rhombohedral TiW2Se6 (R-3, #148) was studied in rev-vdW-DF2, where its density of states within about 0.2 eV of the Fermi level equals 0.423 states/eV per atom.
orthorhombic PtCdPb (Imma, #74) was studied in LDA, where its calculated band gap equals 0.0 eV.